Computed values

TaSSe in P63mc, No. 186, neutral Ta monovacancy (V_Ta), simulation box of 24 atoms | PBE+D3(BJ) | mean radial displacement of the defect's first coordination shell (positive outward): 0.021 angstrom | maximum change in position of a host atom: 0.127 angstrom